{"formula": "α-alumina", "sg": "#167", "case": "Y–Mg defect pair (Y_Al–Mg_Al), charge -1, atom: Mg with 6 O at 1.92 to 2.11 Å, part of the defect", "xc": "r2SCAN ΔSCF", "remark": "such values missed their lab check, which had only other elements; the frozen core may make Mg's shifts 10 to 20% too large", "Mg 2p core-level binding energy shift relative to substitutional Mg on the Al site in charge state -1 [eV]": 0.03, "initial-state contribution to the Mg 2p core-level shift relative to substitutional Mg on the Al site in charge state -1 [eV]": 0.05, "final-state component of the Mg 2p CLS (vs. Mg_Al with q = -1) [eV]": -0.02}
{"formula": "4H-silicon carbide", "case": "F–Mg defect pair (Fᵢ–Mg_Si), 4H polytype, charge -1, on the Si site with 4 C at 1.88 to 1.89 Å, atom: Mg with 1 F at 1.77 Å, 4 C at 2.02 to 2.32 Å and 3 Si at 2.57 to 2.59 Å, part of the defect", "xc": "PBEsol ΔSCF on r2SCAN geometries", "remark": "such values missed their lab check, which had only other elements; the frozen core may make Mg's shifts 10 to 20% too large", "Mg 2p core-level binding energy shift relative to substitutional Mg on the Si site in charge state -2 [eV]": 0.89}
{"formula": "tetragonal strontium titanate", "case": "Mg–Al defect pair (Mg_Ti–Al_Ti), charge -1, atom: Mg with 5 O at 1.97 to 2.02 Å, part of the defect", "xc": "PBEsol ΔSCF on r2SCAN geometries", "remark": "such values missed their lab check, which had only other elements; the frozen core may make Mg's shifts 10 to 20% too large", "Mg 2p core-level binding energy shift relative to substitutional Mg on the Ti site in charge state -2 [eV]": 0.45}
{"formula": "InP (indium phosphide)", "case": "P–Mg defect pair (P_In–Mg_In), charge -1, atom: Mg with 4 P at 2.49 to 2.59 Å, part of the defect", "xc": "HSE06 ΔSCF on r2SCAN geometries", "remark": "such values missed their lab check, which had only other elements; one k-point can split like atoms by about 0.3 eV; the frozen core may make Mg's shifts 10 to 20% too large", "Mg 2p core-level binding energy shift relative to substitutional Mg on the In site in charge state -1 [eV]": 0.28}
{"formula": "C", "sg": "Fd-3m", "case": "Ge on C's site next to Mg on C's site, charge 0, atom: Mg with 9 C at 1.83 to 2.12 Å and 1 Ge at 2.22 Å, part of the defect", "xc": "PBEsol ΔSCF on r2SCAN geometries", "remark": "such values missed their lab check, which had only other elements; one k-point can split like atoms by about 0.3 eV; the frozen core may make Mg's shifts 10 to 20% too large", "Mg 2p core-level binding energy shift relative to substitutional Mg on the C site in charge state -2 [eV]": 4.55}
{"formula": "cubic scandium oxide", "sg": "#206", "case": "Mg–Mg defect pair (Mg_Sc–Mg_Sc), charge 0, on the Sc site with 6 O at 2.08 to 2.16 Å and the Sc site with 6 O at 2.12 Å, atom: Mg with 6 O at 2.04 to 2.10 Å, part of the defect", "xc": "HSE06 ΔSCF on r2SCAN geometries", "remark": "such values missed their lab check, which had only other elements; the frozen core may make Mg's shifts 10 to 20% too large", "Mg 2p core-level binding energy shift relative to substitutional Mg on the Sc site in charge state -1 [eV]": 0.27}
{"formula": "GaAs (gallium arsenide)", "case": "vacancy–Mg defect pair (v_As–Mg_Ga), charge 0, atom: Mg with 3 As at 2.60 to 2.64 Å and 1 Ga at 3.15 Å, part of the defect", "xc": "PBEsol ΔSCF on r2SCAN geometries", "remark": "such values missed their lab check, which had only other elements; one k-point can split like atoms by about 0.3 eV; the frozen core may make Mg's shifts 10 to 20% too large", "Mg 2p core-level binding energy shift relative to substitutional Mg on the Ga site in charge state -1 [eV]": 1.00}